Computed values

SnV2O6 (space group P-31m) by r2SCAN+DMFT at 600 K with no U on the anions, paramagnetic, from the conductivity under 0.5 eV -> DMFT plasma frequency from the optical conductivity below 0.5 eV 2.60 eV